First-principles data

With r²SCAN, we obtain for La$_4$Ir$_2$In$_5$ (space group P2/m) an occupation n_5d per La atom of 2.1, a centroid of the occupied La 5d PDOS (E$_F$ = 0) of -2.38 eV, an occupation n_4f per La atom of 0.2, a centroid of the occupied La 4f PDOS (E$_F$ = 0) of -1.68 eV, an occupation n_5d per Ir atom of 8.0 and a centroid of the occupied Ir 5d PDOS (E$_F$ = 0) of -2.46 eV.